First-principles data

PdNiSi (P-62m), -1% biaxial strain in the (11-20) plane | DFT (PBE) | theoretical band gap: 0.0 eV
SiGe (Pm) | r2SCAN meta-GGA | theoretical band gap: 0.5 eV; vs lab value: Si0.5Ge0.5 (alloy, amorphous): optical gap 1.43 eV (film, hydrogenated a-Si,Ge:H, about 50 at.% Ge, magnetron sputtered, Tauc plot)